Within r²SCAN+rVV10, Ni_Pt^0 in Ni3PdPtFe3 (P4mm) (32 atoms per supercell) is found to have a DOS within ~0.4 eV of EF of 0.739 states/eV per atom, a spin polarisation near the Fermi level of -62.94 %, a total magnetization of the cell of 48.26 μ_B and a largest local spin magnetic moment μ_spin of 3.263 μ_B. Within HSE06, ordered FeSc2Si0.5Ge1.5 (Cm) is found to have a DOS within ~0.4 eV of EF of 0.397 states/eV per atom, a spin polarisation near the Fermi level of 24.52 % and a largest local spin magnetic moment μ_spin of 2.745 μ_B. Within HSE06, Zr_Sr in SnHgSr (Cmc2_1) (1 in every 8 substituted) is found to have a DOS within ~0.4 eV of EF of 0.277 states/eV per atom. Sr4MgLa (Amm2) was studied in PBEsol, where its DOS within ~0.4 eV of EF equals 1.469 states/eV per atom. Within r²SCAN+rVV10, Ni_Y^0 in Ga4ZnNi3Y2 (P-4m2) (30 atoms per supercell) is found to have a DOS within ~0.4 eV of EF of 0.599 states/eV per atom. Ga_Si (5-fold site) in ordered LaPt2Sn0.5Si1.5 (C222) (1 in every 9 substituted) was studied in HSE06, where its DOS within ~0.4 eV of EF equals 0.354 states/eV per atom. Within r²SCAN+D3(BJ), W3NbS7Se (P3m1) is found to have a DOS within ~0.4 eV of EF of 0.196 states/eV per atom. Within r2SCAN, Nb_W in WScRa2O6 (Fm-3m) (1 in every 4 substituted) is found to have a DOS within ~0.4 eV of EF of 0.258 states/eV per atom. Within SCAN+rVV10, Ir6Hf5Mg (C2/m) is found to have a DOS within ~0.4 eV of EF of 0.473 states/eV per atom. Al_Zn in Zn3Cu2Sc3 (P-62m) (1 in every 9 substituted) was studied in PBEsol, where its DOS within ~0.4 eV of EF equals 0.785 states/eV per atom. Within r²SCAN+D3(BJ), AlPtO4 (I4_1md) is found to have a DOS within ~0.4 eV of EF of 0.440 states/eV per atom. Ni12VSb3 (P4/mmm) was studied in PBEsol, where its DOS within ~0.4 eV of EF equals 0.864 states/eV per atom, its Hill shear modulus equals 77.42 GPa, its E_VRH equals 205.9 GPa, its stiffness matrix element C11 equals 293.8 GPa, its stiffness matrix element C12 equals 153.6 GPa and its stiffness matrix element C13 equals 161.7 GPa.